Calculated properties

We ran r²SCAN on the magnesium–yttrium complex (Mg_Al–Y_Al) in sapphire (Al₂O₃) (in the q = -1 charge state) (remark: such values missed their lab check) and found that its initial-state O 1s binding-energy shift from the perfect crystal (one atom 3.1 Å from the defect's centre) is -0.73 eV, its initial-state O 1s binding-energy shift from the perfect crystal (one atom 3.2 Å from the defect's centre) is -0.95 eV and its initial-state O 1s binding-energy shift from the perfect crystal (one atom 3.4 Å from the defect's centre) is -0.59 eV.

When an ordered monolayer of the carboxylic acid C5H10O2 (R-COOH → RCOO* + ½ H2, R = butyl) on bare (111)-oriented aluminum surface (Γ = 4.15 molecules nm⁻², 2/cell) is calculated with rev-vdW-DF2 (remark: this kind of calculation missed its lab check), the monolayer thickness (from the uncoated surface's top atom to the molecules', not counting H) is 6.6 Å.

When an In atom (bonded to 5 O; 3.95 Å from the defect) at an O vacancy holding one H (charge -1; as H on metal; the missing O was bonded to 1 In, 1 Ga and 2 Zn; nearest metals Zn at 1.3 Å, Ga at 1.9 Å, Zn at 1.9 Å, In at 2.6 Å and Ga at 3.2 Å) in non-crystalline InGaZnO₄ formed by cooling at 3 kelvin per picosecond is calculated with HSE06 on r²SCAN geometries (remark: such values missed their lab check, which had only other elements; a learned potential made the glass; it may ionize in a larger cell; metals trap two of the electrons, and in HSE06 such forms are almost never as stable as charge +1; the sign means little, as η is near 1), the quadrupole coupling C_Q of ¹¹⁵In is -95 MHz.

We ran RPBE//rev-vdW-DF2 on the reaction SiH3CH3* → CH3* + SiH3* on Ru/Si-terminated CsCl-type RuSi(110) precovered with 7.2 Cl per nm² (periodic surface cell of 0.97 square nanometres) (remark: the barrier may be too high, as the path starts above the reactants' lowest state; the surface itself rearranges; the layer rearranges into a higher form than its reference, and a lower one may exist) and found that its energy of the transition state relative to the gas-phase reactant is 2.01 eV and its energy of the transition state less that on the clean surface, both relative to the gas is 1.40 eV.

When an O atom (bonded to 3 Ga at 1.87 to 1.91 Å) in amorphous gallium zinc oxide with an atomic Ga:Zn ratio of 1:2 (sample 3, generated by quenching, no defect introduced) is calculated with LAK on r²SCAN geometries (remark: such values missed their lab check; a learned potential made the glass), the quadrupole coupling C_Q of ¹⁷O is 5.38 MHz.

When Se on O's site in monoclinic ZrO2 (space group P21/c) (on the O site with 3 Zr neighbours at a mean 2.09 Å, net spin 0 μB at charge +4 and 1 μB at charge +3, in a metastable form at charge +4) is calculated with r²SCAN (remark: it has rearranged away from the named sites; one charge is never the lowest (negative U)), the mass-weighted displacement ΔQ between the charge states (+4/+3) is 4.64 amu^½ Å and the largest displacement of an atom between the charge states (+4/+3) is 0.49 Å.

We ran TASK on r²SCAN geometries on AlN (P63mc) with Sn on 2.78% of the Al sites (1.3×10²¹ cm⁻³) (periodic array of neutral dopants, at the undoped r2SCAN lattice, no spin-orbit coupling) (remark: not checked against measurements; one dopant per cell can't show mixed charge states) and found that its number of free carriers per dopant in the host's bands is 0.00.

When the manganese–sulfur complex (Mn_Ga–S_N) in wurtzite GaN (space group P6₃mc) (overall spin moment 4 μB when the defect charge is +1, 5 μB when it is 0, metastable arrangement when it is +1) is calculated with HISS (remark: such values missed their lab check), the emission width at 0 K (electron capture at charge +1) is 0.52 eV.

We ran HSE06 on gold at the titanium position in tetragonal SrTiO₃ (charge 0, spin 1/2, about C1 symmetry, nucleus: O with 1 Ti at 1.87 Å, 1 Au at 2.14 Å and 3 Sr at 2.54 to 2.89 Å, 2.14 Å from the atom with the most spin) (remark: this charge is never the stable one; some of the distortion may be the host's own) and found that its isotropic ¹⁷O hyperfine coupling a is -116 MHz, its axial ¹⁷O hyperfine coupling b (A∥ = a + 2b) is -33.1 MHz, its quadrupole coupling eQVzz/h of ¹⁷O is -5.45 MHz, its field-gradient asymmetry η is 0.05, its net spin on the atom (in its Voronoi cell) is 0.203 electrons and its net s spin on the atom (in its PAW sphere) is 0.015 electrons.

We ran r²SCAN on C_i near the SiO₂/4H-SiC interface, polar (0001) and (000-1) faces (C-face 4H-SiC(0001̄)/SiO₂ interface 2, 6.1 Å on the 4H-SiC side, 1 C + 2 Si coordination for charge +2, 4 Si coordination for charge -2) (remark: one site in one model; a lower state of another sort isn't counted; the defect moves or rebonds away from this site; its depth differs with its charge; the same calculation in HSE06 missed its lab check) and found that its transition level above valence band of 4H-SiC (-1/-2) is 2.31 eV.

We ran HSE06 at r²SCAN's lattice on the aluminum–indium complex (Al_Zn–In_Zn) in sphalerite ZnSe (charge 0, Cs symmetry, local vibrational mode: the 2nd highest of 3) and found that its harmonic wavenumber (64-site cell, one k-point) is 336 cm-1.

We ran RPBE//rev-vdW-DF2 on the surface reaction NiCl₂* + H* → NiCl* + HCl* on the Al-terminated Ni₂Al₃(101̄1) surface (remark: this method puts whole depositions too far uphill) and found that its reaction energy (each species adsorbed separately) is 1.85 eV.

We ran DD-PBE0 on HSE06 geometries on the gallium–sulfur complex (Ga_Si–S_C) in 4H-SiC (4H polytype, charge 0, spin 1/2, on the hexagonal site of C and the hexagonal site of Si, about C1 symmetry, nucleus: Ga with 3 C at 1.94 to 1.95 Å and 1 S at 2.28 Å, part of the defect, 3.63 Å from the atom with the most spin) (remark: may not be the lowest state of this charge; the cell is far too small for this state; sensitive to the k-mesh; rough, as it's sensitive to the k-mesh; the isotropic part lacks core polarization) and found that its isotropic ⁶⁹Ga hyperfine coupling a is 4.58 MHz and its axial ⁶⁹Ga hyperfine coupling b (A∥ = a + 2b) is -0.16 MHz.

We ran RPBE on NaCl (space group Fm3̄m) (under uniaxial tension along [111], all other stress components relaxed) and found that its true tensile stress (at 1% tensile strain) is 0.30 GPa, its true tensile stress (at 2.5% tensile strain) is 0.76 GPa, its true tensile stress (at 5% tensile strain) is 1.55 GPa, its true tensile stress (at 7.5% tensile strain) is 2.34 GPa, its true tensile stress (at 10% tensile strain) is 3.13 GPa and its true tensile stress (at 12.5% tensile strain) is 3.90 GPa.

We ran HISS on the platinum–selenium complex (Pt_Si–Se_Si) in c-Si (spin state with total moment 1 μB for defect charge +1 and 2 μB for defect charge 0) (remark: the spin is unsure; such values missed their lab check) and found that its relaxation energy (charge +1, from the geometry of charge 0) is 0.15 eV, its Huang Rhys factor (charge +1, from the geometry of charge 0) is 6.7, its effective phonon energy (charge +1, along the +1/0 configuration coordinate) is 22 meV, its relaxation energy (charge 0, from the geometry of charge +1) is 0.14 eV, its Huang Rhys factor (charge 0, from the geometry of charge +1) is 6.5 and its effective phonon energy (charge 0, along the +1/0 configuration coordinate) is 21 meV.

When the loss of H⁺ from [TaOF₂(OH)₂(H₂O)]⁻ to give [TaOF₂(OH)₃]²⁻ in aqueous solution is calculated with ωB97M-V/SMD//B3LYP-D4 with 12 explicit outer waters (remark: this method missed its lab check; the method's mean absolute error on like measurements is 1.6 log units), the pKa at 25 °C is 8.6 and the standard Gibbs energy of reaction at 25 °C is 49.1 kJ/mol.

We ran HSE06 ΔSCF on r²SCAN+rVV10 geometries on a Zr atom (in a molecule with no bond to the surface; bonded to 4 N) of intact adsorbed Zr(NMe2)4 on α-cristobalite SiO₂(101) with OSiMe3 and OH coverages of 2.4 and 2.4 nm⁻² (coverage = 0.61/nm2) (remark: not checked against measurements; one of several forms of this termination; less sure for a transition metal in a compound) and found that its core-level Zr 3d5/2 binding-energy shift (relative to Zr bonded to 4 N in gaseous Zr(NMe2)4) is -0.64 eV.

When gaseous IrCl2(NH2) (name: amidodichloroiridium) is calculated with binary-encounter-Bethe (BEB) theory on G0W0 levels//ωB97X-D3(BJ) (remark: not checked against measurements), the electron-impact ionization rate coefficient (Maxwellian electrons, kT = 2 eV) is 7.3e-16 m³/s, the electron-impact ionization rate coefficient (Maxwellian electrons, kT = 3 eV) is 5e-15 m³/s, the electron-impact ionization rate coefficient (Maxwellian electrons, kT = 5 eV) is 2.8e-14 m³/s and the electron-impact ionization rate coefficient (Maxwellian electrons, kT = 10 eV) is 1.3e-13 m³/s.

We ran PBEsol on r²SCAN geometries on In migration by the vacancy mechanism in NbAl3 (space group I4/mmm) (on Al's site, paired with a vacancy of Al) (remark: the same calculation in r2SCAN missed its lab check) and found that its activation energy of diffusion at a fixed vacancy concentration is 0.72 eV.

We ran PBEsol ΔSCF on r²SCAN+rVV10 geometries on a surface In atom (bonded to 3 P, and to N of the adsorbate; 0.3 Å below the adsorbate-free surface's top heavy atom) beside intact adsorbed SiMe3(NMe2) on pristine InP(110) (coverage = 0.68/nm2) (remark: its lab check passed, but had no case like this) and found that its core-level In 3d5/2 binding-energy shift (relative to the substrate's own line) is 0.04 eV.

We ran HISS on V_Al near the SiO₂/Al₀.₂₅Ga₀.₇₅N interface on the polar faces of Al₀.₂₅Ga₀.₇₅N (5.8 Å into the Al0.25Ga0.75N from interface 1, the metal face, (0001), of Al0.25Ga0.75N against SiO2, at a site bonded to 4 N, Fermi level at the VBM of Al0.25Ga0.75N, against fcc Al) (remark: one site in one model; a broken-symmetry spin state; a hybrid's energy for a metal is a doubtful reference; not checked against measurements) and found that its formation energy (charge +1) is 8.49 eV.

When an additional O atom in a-W₂C (in one cell, at the highest saddle of the easiest endless path, with nearby atoms W 1.95, W 1.99, W 2.07, W 2.38, W 2.47 Å away, without zero-point energy) is calculated with RPBE on rescaled r²SCAN geometries (remark: not checked against measurements; for H in metallic glasses such barriers are mostly above the measured ones; a learned potential made the glass), the activation energy of diffusion is 2.66 eV.

When a Si atom (bonded to 3 O and C) of intact adsorbed (3-aminopropyl)triethoxysilane on Ru(0001) fully covered with fcc-site H (coverage = 0.63/nm2) is calculated with r²SCAN ΔSCF on r²SCAN+rVV10 geometries (remark: not checked against measurements; at best metastable, as a reacted form is lower), the initial-state part of the Si 2p3/2 shift (relative to Si bonded to 3 O and C in gaseous APTES, after adding the adsorbate-free surface's work function) is 1.15 eV.

When interstitial C at the Σ5 (310)[001] symmetric tilt grain boundary in θ-CuAl2 (1.1 solute atoms per nm²) is calculated with PBEsol (remark: not checked against measurements; may include another fault beside the boundary), the segregation energy from the same sort of site in bulk CuAl2 (negative if bound) (most stable site) is -0.28 eV.